Calculated properties

Calculations on cubic perovskite rubidium lead trichloride with HISS (remark: doubtful: it includes the strain energy of another functional's geometry) yield an energy difference ΔE with respect to the R-3c phase of 35.66 meV per atom.
With rVV10, we obtain for tetragonal CO<sub>2</sub> (carbon dioxide) (space group P4<sub>2</sub>/mnm, No. 136) (relaxed from P42/mnm) an energy difference ΔE with respect to the R-3c phase of -1.75 meV per atom.
With SevenNet-l3i5 (machine-learned potential), we obtain for Ni3C (space group P6322) an energy difference ΔE with respect to the R-3c phase of 11.58 meV per atom.
With LDA (VWN), we obtain for tetragonal Ag<sub>2</sub>F<sub>3</sub> (space group P4/mmm, No. 123) (remark: doubtful: it includes the strain energy of another functional's geometry) an energy difference ΔE with respect to the R-3c phase of 80.45 meV per atom.
Calculations on cubic CSe<sub>2</sub> (carbon diselenide) (space group Pa-3, No. 205) with HSE06 (remark: doubtful: it includes the strain energy of another functional's geometry) yield an energy difference ΔE with respect to the R-3c phase of 1056 meV per atom.
Calculations on rhombohedral Sc<sub>2</sub>O<sub>3</sub> (scandium sesquioxide) (space group R-3, No. 148) with LDA yield an energy difference ΔE with respect to the R-3c phase of 58.62 meV per atom.